When the reaction Rh(acac)(cod)* → Rh(cyclo[CCH2CH2CHCHCH2CH2CH])(acac)* + H* on Rh(211) precovered with 5.6 CH3 per nm² (1.78 nm² cell, acac: acetylacetonate, cod: 1,5-cyclooctadiene) is calculated with optB88-vdW//rev-vdW-DF2 (remark: the same calculation in rev-vdW-DF2 missed its lab check on clean surfaces' barriers; the clean surface was searched harder than the layer; it binds differently on the clean surface), the energy of the transition state less that on the clean surface, both relative to the gas is 2.48 eV.
We ran rev-vdW-DF2 on the SiH<sub>3</sub>CH<sub>3</sub>* → SiH<sub>2</sub>CH<sub>3</sub>* + H* step on Co/Si-terminated CoSi(100) carrying 1.3 preadsorbed N,N'-diisopropylacetamidinate (iPr-amd) ligands per nm² (1.56 nm² cell, iPr-amd: N,N'-diisopropylacetamidinate) (remark: this method missed its lab check on clean surfaces' barriers; the clean surface's cell may differ in width) and found that its energy of the transition state less that on the clean surface, both relative to the gas is 0.07 eV.